Calculations on the In 3d5/2 core level of bixbyite indium sesquioxide with HSE yield a VBM-referenced binding energy (BE) of 439.17 eV.